Calculated properties

Ta2Ru3Al (P4/mmm) by HSE06 (remark: doubtful: it includes the strain energy of another functional's geometry) → energy of formation -0.75 eV/atom
hexagonal Ca2Pd6As3 (P-62m, #189) by GGA-PBEsol → energy of formation -0.71 eV/atom
orthorhombic MgCd2Y3Au2Ag (Amm2, #38) by GGA-PBEsol → energy of formation -0.61 eV/atom
rhombohedral Sr2AsCl (R-3m, #166) by GGA-PBEsol → energy of formation -1.71 eV/atom
monoclinic MgYPd4SnPb (C2/m, #12) by BEEF-vdW (remark: doubtful: it includes the strain energy of another functional's geometry) → energy of formation -0.64 eV/atom
tetragonal NbWO5 (P4/nmm, #129) by WC → energy of formation -2.45 eV/atom
orthorhombic CoPS (Pmn21, #31) by SCAN+rVV10 (remark: doubtful: it includes the strain energy of another functional's geometry) → energy of formation -0.70 eV/atom
orthorhombic BiNO4 (Aem2, #39) by r2SCAN+D3(BJ) → energy of formation -0.74 eV/atom
tetragonal MgY4Te5 (I4/m, #87) by r²SCAN → energy of formation -1.41 eV/atom
hexagonal LuScO3 (P63/mmc, #194) by SevenNet-l3i5+D3(BJ) (machine-learned potential) → energy of formation -3.65 eV/atom
cubic Y3NpSb4 (Pm-3m, #221) by LDA (remark: doubtful: it includes the strain energy of another functional's geometry) → energy of formation -0.83 eV/atom
rhombohedral SrGe2As2 (R-3m, #166) by r2SCAN+rVV10 → energy of formation -0.48 eV/atom